Simulation summary

- Fe₄ScYB₄ (P4/mmm): r2SCAN meta-GGA B 2p orbital occupancy per atom 2.7, occupied B 2p band center relative to the Fermi level -3.36 eV
- BaCa2MoN4 (Pbca): r2SCAN meta-GGA Ba 5p orbital occupancy per atom 5.9, DOS-weighted average of E − E_VBM over occupied Ba 5p states -11.67 eV, Mo 4d orbital occupancy per atom 4.1, DOS-weighted average of E − E_VBM over occupied Mo 4d states -3.09 eV, N 2p orbital occupancy per atom 4.4, DOS-weighted average of E − E_VBM over occupied N 2p states -1.55 eV
- Zn₂Fe₆CN (C2/m): r2SCAN meta-GGA N 2p orbital occupancy per atom 4.4, occupied N 2p band center relative to the Fermi level -7.10 eV
- Bi₂Sr₆AsN (P2₁/c): r2SCAN+rVV10 Bi 6s orbital occupancy per atom 1.8, DOS-weighted average of E − E_VBM over occupied Bi 6s states -9.78 eV, Bi 6p orbital occupancy per atom 4.9, DOS-weighted average of E − E_VBM over occupied Bi 6p states -1.23 eV, As 4s orbital occupancy per atom 1.8, DOS-weighted average of E − E_VBM over occupied As 4s states -9.14 eV
- TiMn₂Se₄ (Cm): r2SCAN meta-GGA Mn 3d orbital occupancy per atom 5.3, occupied Mn 3d band center relative to the Fermi level -3.13 eV, Ti 3d orbital occupancy per atom 2.6, occupied Ti 3d band center relative to the Fermi level -2.94 eV, Se 4p orbital occupancy per atom 4.8, occupied Se 4p band center relative to the Fermi level -3.23 eV
- IrYLa₂Sr (P4/mmm): r2SCAN meta-GGA Ir 5d orbital occupancy per atom 8.0, occupied Ir 5d band center relative to the Fermi level -3.13 eV
- Pb₂SrRaO₆ (Pmc2₁): r2SCAN meta-GGA Pb 6s orbital occupancy per atom 0.9, DOS-weighted average of E − E_VBM over occupied Pb 6s states -6.72 eV, Pb 6p orbital occupancy per atom 0.9, DOS-weighted average of E − E_VBM over occupied Pb 6p states -2.99 eV, O 2p orbital occupancy per atom 5.1, DOS-weighted average of E − E_VBM over occupied O 2p states -1.35 eV
- PbFe(TeO3)2 (C2/c): r2SCAN+U+rVV10 Pb 6s orbital occupancy per atom 1.9, DOS-weighted average of E − E_VBM over occupied Pb 6s states -6.28 eV, Pb 6p orbital occupancy per atom 0.9, DOS-weighted average of E − E_VBM over occupied Pb 6p states -4.32 eV, Fe 3d orbital occupancy per atom 6.1, DOS-weighted average of E − E_VBM over occupied Fe 3d states -3.43 eV
- C₆H₁₂Cl₄N₂O₂Sn (P1̄): r2SCAN+rVV10 Cl 3p orbital occupancy per atom 5.4, DOS-weighted average of E − E_VBM over occupied Cl 3p states -1.35 eV
- BaCoNb2O8 (P-1): r2SCAN+U Ba 5p orbital occupancy per atom 5.9, DOS-weighted average of E − E_VBM over occupied Ba 5p states -10.14 eV, Co 3d orbital occupancy per atom 6.9, DOS-weighted average of E − E_VBM over occupied Co 3d states -3.26 eV, Nb 4d orbital occupancy per atom 2.6, DOS-weighted average of E − E_VBM over occupied Nb 4d states -3.07 eV
- AlIrSr (Pbcm): r2SCAN meta-GGA Ir 5d orbital occupancy per atom 8.5, occupied Ir 5d band center relative to the Fermi level -2.33 eV, Al 3p orbital occupancy per atom 2.2, occupied Al 3p band center relative to the Fermi level -3.23 eV
- SnTiMnO₆ (P4₂nm): r2SCAN+U Mn 3d orbital occupancy per atom 4.7, DOS-weighted average of E − E_VBM over occupied Mn 3d states -4.29 eV, Ti 3d orbital occupancy per atom 1.8, DOS-weighted average of E − E_VBM over occupied Ti 3d states -3.64 eV, Sn 5s orbital occupancy per atom 0.6, DOS-weighted average of E − E_VBM over occupied Sn 5s states -6.91 eV
- TaCoNiZn (F-43m): r2SCAN meta-GGA Ta 5d orbital occupancy per atom 4.4, occupied Ta 5d band center relative to the Fermi level -3.02 eV, Co 3d orbital occupancy per atom 7.8, occupied Co 3d band center relative to the Fermi level -2.59 eV, Ni 3d orbital occupancy per atom 8.8, occupied Ni 3d band center relative to the Fermi level -2.77 eV
- PdNi₃Ti₂HfAs₄ (Pm): r2SCAN meta-GGA Pd 4d orbital occupancy per atom 9.1, occupied Pd 4d band center relative to the Fermi level -4.02 eV, As 4s orbital occupancy per atom 1.6, occupied As 4s band center relative to the Fermi level -12.24 eV, As 4p orbital occupancy per atom 3.8, occupied As 4p band center relative to the Fermi level -4.42 eV
- BaCoV2O8 (P-3): r2SCAN+U O 2p orbital occupancy per atom 4.8, DOS-weighted average of E − E_VBM over occupied O 2p states -2.02 eV
- Hf3PTe3 (I4132): r2SCAN meta-GGA Hf 5d orbital occupancy per atom 3.1, occupied Hf 5d band center relative to the Fermi level -3.29 eV, P 3p orbital occupancy per atom 3.7, occupied P 3p band center relative to the Fermi level -4.78 eV, Te 5s orbital occupancy per atom 1.7, occupied Te 5s band center relative to the Fermi level -11.77 eV
- InMg₂Sb₂ (P3̄m1): r2SCAN+rVV10 In 5s orbital occupancy per atom 1.5, occupied In 5s band center relative to the Fermi level -4.27 eV, In 5p orbital occupancy per atom 1.6, Sb 5s orbital occupancy per atom 1.7, occupied Sb 5s band center relative to the Fermi level -9.24 eV, Sb 5p orbital occupancy per atom 4.3
- C₅H₅N₃O₄ (P2₁/c): r2SCAN+rVV10 N 2p orbital occupancy per atom 2.9, DOS-weighted average of E − E_VBM over occupied N 2p states -5.83 eV
- KAg3Te2 (C2/m): r2SCAN+rVV10 Te 5p orbital occupancy per atom 4.9, DOS-weighted average of E − E_VBM over occupied Te 5p states -2.61 eV
- Mg2Pd3Cu3 (Pmmm): r2SCAN meta-GGA Pd 4d orbital occupancy per atom 9.6, occupied Pd 4d band center relative to the Fermi level -2.98 eV, Cu 3d orbital occupancy per atom 9.8, occupied Cu 3d band center relative to the Fermi level -2.62 eV
- Ba3In2F12 (P4/mbm): r2SCAN meta-GGA F 2p orbital occupancy per atom 5.7, DOS-weighted average of E − E_VBM over occupied F 2p states -1.40 eV
- Ti₃Nd₂BaO₁₀ (Cmcm): r2SCAN meta-GGA Ba 5p orbital occupancy per atom 5.9, DOS-weighted average of E − E_VBM over occupied Ba 5p states -10.34 eV, Nd 5d orbital occupancy per atom 1.2, DOS-weighted average of E − E_VBM over occupied Nd 5d states -2.80 eV, Ti 3d orbital occupancy per atom 2.0, DOS-weighted average of E − E_VBM over occupied Ti 3d states -3.05 eV
- ZrCu₂Cs₂Se₄ (C222): r2SCAN+rVV10 Cs 5p orbital occupancy per atom 6.0, DOS-weighted average of E − E_VBM over occupied Cs 5p states -8.58 eV, Cu 3d orbital occupancy per atom 9.8, DOS-weighted average of E − E_VBM over occupied Cu 3d states -1.57 eV, Zr 4d orbital occupancy per atom 3.0, Se 4p orbital occupancy per atom 4.8
- TiW5Cr6 (Immm): r2SCAN meta-GGA Ti 3d orbital occupancy per atom 2.8, occupied Ti 3d band center relative to the Fermi level -1.75 eV, W 5d orbital occupancy per atom 4.9, occupied W 5d band center relative to the Fermi level -2.80 eV, Cr 3d orbital occupancy per atom 5.2, occupied Cr 3d band center relative to the Fermi level -1.95 eV